r2SCAN meta-GGA predicts that SrTiN$_2$ in P4/nmm, #129 has a V/N of 14.5 A^3/atom.
r2SCAN+U predicts that vanadium dioxide(M1) in P2$_1$/c, #14 has a formation energy of -2.46 eV atom⁻¹. Experimentally, it has a formation enthalpy of -717.6 kJ/mol (alpha, monoclinic, 298 K).
HSE06 hybrid DFT predicts that ZnZrNb$_2$O$_8$ in C2/c, #15 has a calculated lowest direct bandgap of 4.96 eV and a calculated fundamental gap including spin–orbit effects of 4.85 eV.
DFT-LDA predicts that Ti4ZnGe7 in I-4m2 has a formation energy of -0.51 eV atom⁻¹.